Computed values

Formula & Case & Theory & Remark & Result \\
\hline
gaseous Fe(acac) & name: (acetylacetonato)iron & B2GP-PLYP-D3(BJ)//ωB97X-D3(BJ) & this method's mean absolute error is over its lab check's limit; a ground state's spin is unsure & EA (adiabatic) 0.45 eV \\
gaseous MoOCl2(thf) & name: dichlorooxo(tetrahydrofuran)molybdenum & ωB97M-V//ωB97X-D3(BJ) & not checked against measurements; a ground state's spin is unsure & adiabatic EA with the anion optimized to a complex of weakly interacting fragments 1.44 eV \\
gaseous MnCp(CO)(SMe2) & name: carbonyl(cyclopentadienyl)(dimethyl sulfide)manganese & ωB97M-V//ωB97X-D3(BJ) & not checked against measurements; a ground state's spin is unsure; spin-contaminated & adiabatic EA with the anion optimized to a complex of weakly interacting fragments 0.23 eV; anion VDE (anion is a weakly bound complex of fragments) 1.10 eV \\
gaseous Ni(CO)3(PMe3) & name: tricarbonyl(trimethylphosphine)nickel & ωB97M-V//ωB97X-D3(BJ) & not checked against measurements; the double hybrid and the other functionals disagree; the ion is at best metastable; a dipole-bound anion wouldn't show in this basis & adiabatic EA with the anion optimized to a complex of weakly interacting fragments -0.12 eV \\